{"compound": "YFeIr", "space_group": "Imma, orthorhombic", "method": "DFT-r2SCAN", "magnetic anisotropy field μ₀H_K calculated self-consistently with r²SCAN [T]": 10.8, "dimensionless magnetic hardness calculated self-consistently with r²SCAN": 2.98, "upper bound on (BH)_max from self-consistent r2SCAN [kJ/m³]": 73, "r²SCAN-calculated μ_0M_s [T]": 0.60}
{"compound": "TaFe4P2", "space_group": "P42/mnm, tetragonal", "method": "DFT-r2SCAN", "magnetic anisotropy field μ₀H_K calculated self-consistently with r²SCAN [T]": -0.9, "dimensionless magnetic hardness calculated self-consistently with r²SCAN": 0.00, "upper bound on (BH)_max from self-consistent r2SCAN [kJ/m³]": 0, "r²SCAN-calculated μ_0M_s [T]": 1.18}
{"compound": "ThFe6Ni6", "space_group": "P4/nmm", "method": "DFT-r2SCAN", "magnetic anisotropy field μ₀H_K calculated self-consistently with r²SCAN [T]": 0.9, "dimensionless magnetic hardness calculated self-consistently with r²SCAN": 0.58, "upper bound on (BH)_max from self-consistent r2SCAN [kJ/m³]": 382, "r²SCAN-calculated μ_0M_s [T]": 1.39}
{"compound": "Fe4C", "space_group": "P6122, hexagonal", "method": "DFT-r2SCAN", "magnetic anisotropy field μ₀H_K calculated self-consistently with r²SCAN [T]": 2.4, "dimensionless magnetic hardness calculated self-consistently with r²SCAN": 0.76, "upper bound on (BH)_max from self-consistent r2SCAN [kJ/m³]": 904, "r²SCAN-calculated μ_0M_s [T]": 2.13}
{"compound": "FeCo2B", "space_group": "Pnma, orthorhombic", "method": "DFT-r2SCAN", "magnetic anisotropy field μ₀H_K calculated self-consistently with r²SCAN [T]": 0.9, "dimensionless magnetic hardness calculated self-consistently with r²SCAN": 0.50, "upper bound on (BH)_max from self-consistent r2SCAN [kJ/m³]": 578, "r²SCAN-calculated μ_0M_s [T]": 1.70}
{"compound": "Hf2ZrTaFe8", "space_group": "P3m1", "method": "DFT-r2SCAN", "magnetic anisotropy field μ₀H_K calculated self-consistently with r²SCAN [T]": 0.7, "dimensionless magnetic hardness calculated self-consistently with r²SCAN": 0.59, "upper bound on (BH)_max from self-consistent r2SCAN [kJ/m³]": 211, "r²SCAN-calculated μ_0M_s [T]": 1.03}
{"compound": "Cr3TiTe6", "space_group": "P-31m, trigonal", "method": "DFT-r2SCAN", "magnetic anisotropy field μ₀H_K calculated self-consistently with r²SCAN [T]": -21.6, "dimensionless magnetic hardness calculated self-consistently with r²SCAN": 0.00, "upper bound on (BH)_max from self-consistent r2SCAN [kJ/m³]": 0, "r²SCAN-calculated μ_0M_s [T]": 0.44}
{"compound": "Co3Ni", "space_group": "P63/mmc", "method": "DFT-r2SCAN", "magnetic anisotropy field μ₀H_K calculated self-consistently with r²SCAN [T]": -0.4, "dimensionless magnetic hardness calculated self-consistently with r²SCAN": 0.00, "upper bound on (BH)_max from self-consistent r2SCAN [kJ/m³]": 0, "r²SCAN-calculated μ_0M_s [T]": 1.67}